Computed values

compound & system & method & remark & slab KE at t = 36.9 fs [eV] & slab KE at t = 43.1 fs [eV] & slab KE at t = 66.5 fs [eV] & slab KE at t = 147.5 fs [eV] & slab KE at t = 210.5 fs [eV] & slab KE at t = 277.7 fs [eV] \\
\hline
low-cristobalite SiO$_{2}$(101) carrying 4.9 non-geminal silanols per nm², with 4.9 HCl per nm² added & one impact of a neutral 25 eV Ar atom, 0° incidence, line of flight 1.69 Å from H located 0.7 Å above the top and 1.79 Å from O located at the top, surface temperature 0 K, depths relative to the host's highest atom, below positive & r²SCAN molecular dynamics & one trajectory, not a mean & 0.33 & 0.98 & 7.39 & 8.71 & 6.46 & 6.30 \\